Computed values

Q: What does DD-PBE0 on HSE06 geometries give for tungsten incorporated on the hafnium sublattice (W_Hf) in baddeleyite-type HfO₂ (Q = 0, S = 1, ~C1)?
A: The sum of Hf atomic spin populations is 0.06 electrons, the sum of O atomic spin populations is 0.43 electrons and the sum of W atomic spin populations is 1.51 electrons.